Compound	Space group	Functional	Longest distance from Al to its first shell of neighbours [Å]
Ti2Mo8AlNi	P-1	r2SCAN	3.186